We ran DFT (PBEsol) on a neutral platinum-on-zinc antisite (site 3 of 3) in Pt-Zn compound PtZn3 (C2/m, no. 12) (supercell size: 32 atoms) and found that its DOS within ~0.4 eV of EF is 0.314 states/eV per atom.

We ran r2SCAN meta-GGA on a neutral gallium-on-iron antisite (next to 4 Fe and 4 Ni) in inverse Heusler Fe2NiGa (supercell size: 32 atoms) and found that its DOS within ~0.4 eV of EF is 0.529 states/eV per atom, its spin polarisation in the vicinity of the Fermi level is -27.93 %, its total magnetization of the cell is 38.03 Bohr magnetons and its maximum site-projected spin moment is 2.805 Bohr magnetons.

When Ni2CuTe4S2 (Cm) is calculated with r2SCAN+D3(BJ), the DOS within ~0.4 eV of EF is 0.537 states/eV per atom.

When a palladium atom occupying a ruthenium lattice site in Ca-Ru-Ga compound CaRu2Ga3 (Cmcm, no. 63) (1 out of 8) is calculated with r2SCAN meta-GGA, the DOS within ~0.4 eV of EF is 0.508 states/eV per atom.